First-principles data

We ran PW91 on Pt₂NiCu₉ in P4/mmm, No. 123 ((110) biaxial strain, ε = -3%) and found that its energy relative to the unstrained cell is 18.29 meV/atom and its mean in-plane stress, positive in tension is -7.887 GPa.
We ran PBEsol on YSc₂N₃ in Immm, No. 71 (remark: without LO-TO splitting) and found that its top optical phonon is 547 cm⁻¹.
When MgCd₂S₃ in P3m1, No. 156 is calculated with SevenNet-l3i5 (machine-learned potential), the volume is 25.1 Å³ per atom.
When Li₂LaCd in Fm3̄m, No. 225 is calculated with PBE, the elastic constant C44 is 8.19 GPa, the Poisson's ratio (Hill average) is 0.376, the longitudinal speed of sound in a polycrystal is 3.042 km/s, the transverse speed of sound in a polycrystal is 1.355 km/s and the elastic Debye temperature is 159.2 K.
When a nanosheet of MgCuCl₄ is calculated with AM05, the work function is 6.75 eV.
When a nanosheet of HfZrO₄ (uniaxially strained in-plane by +2%, normal to a shortest lattice vector) is calculated with PBEsol, the transverse strain in the plane is -0.430 %.
When AsCl3 in R-3 (at 1 GPa) is calculated with rSCAN (remark: doubtful), the mean electron mass is 1.51 electron masses.
When Ge₂BiSbTe₅ in P1, No. 1 (P1 ordering, 33% unlike pairs) is calculated with SevenNet-l3i5 (machine-learned potential), the energy of formation is -0.11 eV per atom.
When Fe₃Co₃Si₂ in R3m, No. 160 ((0001) biaxial strain, ε = +1%) is calculated with MACE-MPA-0 (machine-learned potential), the energy relative to the unstrained cell is 3.215 meV/atom and the mean in-plane stress, positive in tension is 4.570 GPa.
We ran r²SCAN+D3(BJ) on Na₄SSe in P4/mmm, No. 123 and found that its lowest optical phonon at the zone centre (negative if imaginary) is 124.6 cm⁻¹.
When SnZrS2Se2 in P2/m is calculated with PBE+D3(BJ), the density is 5.055 g/cm³, the mean distance to the nearest neighbour is 2.622 Å, the lattice constant a is 5.909 Å, the lattice constant b is 3.701 Å, the lattice constant c is 6.493 Å and the β of the conventional cell is 91.84 °.
When TaMo₅N₆ in C2/m, No. 12 (uniaxial strain ∥ [010]: -2.4%) is calculated with PBEsol, the lattice constant a is 12.44 Å, the lattice constant b is 2.777 Å, the lattice constant c is 7.561 Å, the density is 10.49 g/cm³, the mean distance to the nearest neighbour is 2.150 Å and the shortest distance from N to its first shell of neighbours is 2.139 Å.